Calculated properties

Crystal, Space group, Case, Method, Remark, Result
Al(CH3)2 adsorbed on Al-terminated RuAl(100) precovered with 14.9 Al per nm², -, 1.07 nm² cell, RPBE//rev-vdW-DF2, the same calculation in rev-vdW-DF2 missed its lab check on clean surfaces; the layer is metastable, "formation energy relative to Al(s), CH4(g) and H2(g) 1.02 eV; change in adsorption energy relative to the clean surface (positive = weaker binding) -0.43 eV"
reaction Mo((CH3)3CN)2(N(CH3)2)2* → Mo(CH3C(CH2)(CH3)N)((CH3)3CN)(N(CH3)2)2* + H* on Si-terminated tetragonal MoSi2(112) precovered with 2.4 N(CH3)2 per nm², -, 1.65 nm² cell, RPBE//rev-vdW-DF2, "the layer rearranges into a higher form than its reference, and a lower one may exist; the clean surface was searched harder than the layer; it binds differently on the clean surface", ΔE_TS relative to the clean surface (gas-phase reference for both) 2.36 eV
tetragonal ordered AlSb0.5As0.5, "P-4m2, #115", "substitutional H impurity at the As site, an ordered alloy", DD-RSH-CAM, a lower state may be missing; a further charge may be stable, upper limit of the stable charge-state range 2 e
isolated N adatom on an unsupported WSi2N4 monolayer, -, -, r²SCAN+rVV10, not checked against measurements, formation enthalpy of the neutral defect with respect to N2(g) 4.68 eV
diamond(111):H at full coverage (one H per topmost C atom), -, "ordered monolayer of the alkene C8H8 (C-H* + R-CH=CH2 → C-CH2CH2R*, R = phenyl), 4.56 molecules per nm², 2 per cell", rev-vdW-DF2, this kind of calculation missed its lab check; such changes were mostly too negative, coating-induced work function change Δφ from the vacuum level shift under flat-band conditions -0.25 eV
TiSi2O6 (amorphous), -, "reaction Si-O + NH3 → Si-NH2 + H-O of one molecule with one Si-O bond, at one 1.61 Å bond picked for a low product, with the attacked Si bonded to 4 O, and the leaving O to 1 Si and 1 Ti at an angle of 159° to the bond", r²SCAN+rVV10, a learned potential made the glass; other bonds change too; includes a lasting rearrangement of the glass, zero-point energy correction to the pre-reaction complex energy (relative to the free gas and the empty glass) 0.15 eV; ZPE correction to the reaction energy (from the gas-phase molecule and pristine glass) 0.12 eV
hexagonal niobium mononitride, "P-6m2, #187", Ta interstitial, optB86b-vdW on r²SCAN geometries, "not checked against measurements; the whole cell distorts, so it may depend on the cell's size; it pushes an atom of Nb off its site", E_sol(Ta) vs. bulk Ta 11.23 eV
interstitial O near the interface of amorphous HfO2 on amorphous Al2O3, -, "5.1 Å into the amorphous Al2O3 from interface 2, bonded to 2 O at charge +2, bonded to 3 Al at charge -2", HISS, one site in one model; a metastable level in HSE06; the glass itself may hold the carrier; includes a wider rearrangement of the stack; the defect moves or rebonds away from this site; not converged with the cell's size; the same calculation in HSE06 missed its lab check, thermodynamic charge-state transition energy (-1/-2) measured from the valence band top of amorphous HfO2 0.83 eV
O dangling bond (backed by one Si) with added H near the interface of amorphous SiO2 on monolayer MoS2, -, 3.4 Å into the amorphous SiO2 from interface 2, HISS, one site in one model; a lower structure may be missing; the same calculation in HSE06 missed its lab check, "binding energy of H relative to a free H atom (positive if bound), charge state 0 before and after binding 5.50 eV; passivation energy relative to a free H atom (positive for binding), E_F at the valence-band edge of monolayer MoS2 5.50 eV; H binding energy vs. the free atom, positive when bound, E_F at the 1L-MoS2 mid-gap 5.47 eV; atomic H binding energy (positive if bound), E_F at the CBM of single-layer MoS2 4.40 eV"
"bare cubic TaN(100), distorted", -, "reaction MoO2Cl* → MoO2* + Cl* (further dissociation; following MoO2Cl2 → MoO2Cl* + Cl*; the grafted Mo is bonded to one N and one Ta of the surface), 1.54 nm² cell", RPBE//r²SCAN+rVV10, not checked against measurements; a higher saddle may lie on the way; its electronic state is in doubt; other bonds change too; the forward barrier counts from a state in which a bond has already changed; the ideal slab's distortion is peculiar to this cell; the saddle covers only a later part of the step; the saddle may be that of another motion; the starting surface has a lower form, E_a (relative to the path's starting point) 0.04 eV
one Cl atom on free-standing monolayer 1H-WS2 with one S vacancy in the upper face, -, where it lands from above, RPBE-D3(0) on r²SCAN+rVV10 geometries, -, total magnetic moment 1 μB
surface-fluorinated α-Al2O3(0001) having 15.3 bridge-bonded F/nm² and then taking up 4.4 HF/nm², -, 1.37 nm² cell, r²SCAN+rVV10, "a rebuilt layer, which a real surface needn't reach", VBM of the upper half of the slab vs. vacuum -9.01 eV; conduction band minimum of the slab's upper half relative to vacuum -1.93 eV
a-InGaO (In:Ga = 1:2), -, "O atom (bonded to 1 In and 2 Ga at 1.86 to 2.26 Å), defect-free, quenched sample 3", r²SCAN with semicore states, such values missed their lab check; a learned potential made the glass, ¹⁷O QCC (C_Q) 5.47 MHz
reaction Al(C2H5)3* → Al(C2H5)2* + C2H5* on Al-terminated θ-CuAl2(001) precovered with 3.3 (Cp) per nm², -, 1.83 nm² cell, harmonic transition-state theory on r²SCAN+rVV10//rev-vdW-DF2, "the same calculation in rev-vdW-DF2 missed its lab check on clean surfaces' barriers; the surface itself rearranges; the layer rearranges into a higher form than its reference, and a lower one may exist; the search may have missed a lower arrangement of the layer; the barrier may be far too high, as the top wasn't joined to the reactant; getting through the layer probably has a higher barrier; no saddle, as the path falls straight to the products; may be too fast, as any rise to the separated fragments isn't counted", "log10 of the forward rate constant in s⁻¹ at 200 °C -6.7; log10 of the forward rate constant in s⁻¹ at 300 °C -3.6; log10 of the forward rate constant in s⁻¹ at 400 °C -1.5; log10 of the reactive sticking coefficient at 300 °C, neglecting site blocking by the layer -12.9"
alpha-quartz silicon dioxide, -, "substitutional Zr impurity at the Si site paired with a substitutional C impurity at the O site, in its lowest form at each charge", DFT (r2SCAN), depends on the cell's size; not checked against measurements, "P_min (q = +2, E_F at VBM), lowest principal value of the elastic dipole tensor P_ij (P > 0 for expansion) -15.9 eV; middle eigenvalue of the elastic dipole tensor, charge state +2, E_F at the valence band maximum (positive for lattice expansion) 3.6 eV; maximum eigenvalue of the elastic dipole tensor P_ij for q = +2 and E_F = E_VBM (positive = expansive) 17.7 eV"
reaction Rh(CH2CHCHCH2)(Cp)* → Rh(cyclo[CCHCHCHCH])(CH2CHCHCH2)* + H* on Rh(211) precovered with 11.2 H per nm², -, 1.78 nm² cell, r²SCAN+rVV10//rev-vdW-DF2, the same calculation in rev-vdW-DF2 missed its lab check on clean surfaces' barriers; the slab's lower magnetic state isn't used; it binds differently on the clean surface, ΔE_TS relative to the clean surface (gas-phase reference for both) 0.94 eV
In2O3 (Ia-3) with Br on 2.08% of the O sites (9.5×10²⁰ cm⁻³), -, "periodic array of neutral dopants, at the undoped r2SCAN lattice, no spin-orbit coupling", TASK on r²SCAN geometries, not checked against measurements, "E_F − E_C (rigid-band approximation, undoped host at the same electron concentration) 1.110 eV; density of states at the Fermi energy for a rigid-band model of the pristine host with equal electron density 1.6e+21 per eV per cm³"
"(Zn, Si) co-doped layered hexagonal Al0.67Sc0.33N with 4.17% Zn and 4.17% Si on the cation sites, layers held flat", -, "stress-free, one quasi-random Al28Sc16Si2Zn2N48 cell", HSE06 on r²SCAN+rVV10 geometries, not checked against measurements, "VBM relative to wurtzite, aligned at the anions 0.96 eV; CBM offset from the wurtzite phase with alignment at the anions -0.39 eV"
a-In–Ga–Zn–O with cation ratio In:Ga:Zn = 1:3:6, -, "O atom (neighbours Zn at 1.85 Å (which has 3 O), Zn at 1.98 Å (5 O), In at 2.17 Å (4 O); 2.78 Å from the defect) at an O vacancy holding one H (charge 0; as H on metal; the missing O was bonded to 1 In, 1 Ga and 2 Zn; nearest metals Ga at 1.9 Å, Zn at 2.0 Å, Zn at 2.3 Å, In at 2.8 Å and Ga at 3.6 Å)", HSE06 on r²SCAN geometries, not checked against measurements; a learned potential made the glass; it may ionize in a larger cell; this form is never the stable one in HSE06, ¹⁷O isotropic hfcc -74.9 MHz; smallest-magnitude principal value of the ¹⁷O hyperfine tensor -63.9 MHz; intermediate-magnitude ¹⁷O A-tensor principal component -64.2 MHz; largest-magnitude principal component of the oxygen-17 hyperfine interaction -96.4 MHz
GaAl3P4, P-43m, "Ni on Al's site, an ordered alloy", hybrid DFT (HSE06), a charge may not be stable; this method missed its lab check, minimum stable charge state -2 e
Mg3CdTe4, P-43m, "Hf on Mg's site, an ordered alloy", DD-RSH-CAM, -, "zero-phonon line (ZPL) for electron capture at q = +2 1.70 eV; Franck–Condon shift for electron capture at charge +2 0.24 eV; mean phonon energy of the q → q − 1 electron-capture transition with q = +2 22 meV; lower-bound estimate of the Huang–Rhys parameter S for electron trapping in charge state +2 10.6; classical CC-diagram barrier to nonradiative electron trapping by a defect of charge +2 2.25 eV; E_em (radiative e⁻ capture, initial charge +2) 1.46 eV"
antiferrodistortive strontium titanium oxide, -, "substitutional Tc impurity at the Ti site, charge -1, spin 1, about C2h symmetry, nucleus: Tc with 6 O at 1.98 to 2.02 Å, part of the defect and with the most spin", PBEsol on HSE06 geometries, "transition-metal guests' couplings missed their lab check; some of the distortion may be the host's own; the orbital term is left out, and may be large", ⁹⁹Tc Fermi contact coupling -222 MHz; ⁹⁹Tc dipolar hyperfine constant b (A∥ = a + 2b) 39.1 MHz
tetragonal iridium dioxide, "P4_2/mnm, #136", "vacancy-mediated migration of Ga, on Ir's site, paired with a vacancy of Ir", PBEsol on r²SCAN geometries, the same calculation in r2SCAN missed its lab check, activation energy for diffusion with a frozen-in vacancy concentration 4.76 eV
"Y-substituted Pbca HfO2 (antipolar orthorhombic), Y/(all cations) = 6.25%, compensating O vacancy site fraction = 1.56%", -, "clamped to the polar phase's (111) plane at 0% biaxial strain, in its own lowest orientation, one quasi-random Hf30Y2O63 cell", r²SCAN+rVV10, -, mean net Bader charge of Y 2.25 e; mean net Bader charge of Hf 2.73 e; mean net Bader charge of O -1.37 e
the reaction Hf(N(CH3)2)4* + H* → Hf(N(CH3)2)3* + HN(CH3)2* on Hf/N-terminated HfN(100), -, -, rev-vdW-DF2, "this method missed its lab check; the saddle is only one stage's, and another may be higher; a lower minimum lies just before the saddle; DFT didn't follow the whole path", transition-state energy relative to the separately adsorbed reactants 1.60 eV
4H-SiC, P63mc, "Mg on Si's site next to vanadium (V, which isn't a vacancy) on Si's site, 4H polytype, charge +1, Cs symmetry, local vibrational mode: the highest of 4, mostly of atoms other than the defect's Mg, in a phonon gap", DFT (r2SCAN), "its lab check passed, but had no case like this", harmonic wavenumber ν̃ 668 cm^-1; harmonic vibrational wavenumber after ²⁴Mg → ²⁶Mg substitution of the defect Mg atom 666 cm^-1
cubic zirconium mononitride, "Fm-3m, #225", "in tension along [111], other stresses relaxed", DFT-PBEsol, past the first instability in r2SCAN, true stress σ at a tensile strain of 35% 89.2 GPa; true stress σ at a tensile strain of 37.5% 91.4 GPa; true stress σ at a tensile strain of 40% 92.7 GPa; true stress σ at a tensile strain of 42.5% 93.3 GPa; true stress σ at a tensile strain of 45% 92.5 GPa; true stress σ at a tensile strain of 47.5% 90.8 GPa
a-InGaO (In:Ga = 1:5), -, "In atom (neighbours O at 2.09, 2.14, 2.20, 2.26, 2.31 and 2.33 Å; H at 2.17 Å; nearest metal Ga at 2.92 Å; 2.17 Å from the defect) at an O vacancy with one H 3.3 Å away (charge 0; as H on metal; the missing O was bonded to 3 Ga; the metals nearest to the vacant site are Ga at 1.4 Å, Ga at 1.8 Å, Ga at 2.2 Å, Ga at 3.2 Å and Ga at 3.6 Å)", DFT (r2SCAN), a learned potential made the glass; this form is never the stable one in HSE06, s contribution to the local spin moment in the PAW sphere 0.003 electrons; on-site p spin magnetisation within the PAW radius 0.002 electrons; d-orbital spin population in the atom's PAW sphere 0.001 electrons
a-GaZnO (Ga:Zn = 2:1), -, "O atom (neighbours Ga at 1.81 Å (which has 4 O), Ga at 1.91 Å (5 O), Zn at 1.93 Å (4 O); 3.1 Å from the defect) at interstitial H (charge -1; as H on metal; nearest metals Ga at 1.6 Å, Zn at 1.8 Å, Zn at 3.0 Å, Ga at 3.4 Å and Ga at 3.4 Å)", LAK on r²SCAN geometries, such values missed their lab check; a learned potential made the glass; usually not the lowest form at this charge, ¹⁷O QCC (C_Q) 5.24 MHz; η (EFG) 0.54
beta-gallia, -, "Li interstitial paired with a substitutional Fe impurity at the Ga site, charge +1, spin 5/2, on the Ga site with 6 O at a mean 2.00 Å, about C1 symmetry, nucleus: O with 2 Ga at 1.84 Å and 1 Fe at 1.95 Å, 1.95 Å from the atom with the most spin", PBEsol on HSE06 geometries, -, ¹⁷O isotropic hyperfine coupling constant -16.8 MHz; A_dip(¹⁷O) (A∥ = A_iso + 2A_dip) -1.38 MHz; ¹⁷O nuclear quadrupole coupling e²Qq/h 5.42 MHz; Voronoi spin population of the atom 0.153 electrons
W deposition on an W(110) substrate by thermal ALD with sequential exposures to W(CH3)6 and then N2O, -, "doses: 10 Pa for 2 s then 100 Pa for 10 s, with 5 s purges", a mean-field microkinetic model on optB88-vdW//rev-vdW-DF2 (worse than guessing on published processes), "this model missed its lab check; the model has no sink for the precursor's carbon, so any that stays limits growth; saturation is unsure, as dense layers rebuild the surface", ALD window start temperature (temperature scan 50 to 400 °C) 250 °C
"(110)-oriented Si slab with one Si-H bond per top atom, to which 1.6 HCl per nm² is then added", -, "recoil ejection of H from the surface, kick along the outward normal to the H atom, which has 1 H-Si bond to the surface and lies 1.12 Å below the highest atom, 1.25 nm² cell at 0 K", r²SCAN molecular dynamics, "this method missed its lab check on differences between elements' cohesive energies; from the kinematics of one elastic head-on hit from behind, so not a sputtering threshold", lowest helium ion kinetic energy that can impart the threshold recoil 6.19 eV; lowest neon ion kinetic energy that can impart the threshold recoil 22.0 eV; lowest argon ion kinetic energy that can impart the threshold recoil 41.4 eV; lowest krypton ion kinetic energy that can impart the threshold recoil 84.7 eV; lowest xenon ion kinetic energy that can impart the threshold recoil 132 eV; min. e-beam energy for threshold recoil 1.83 keV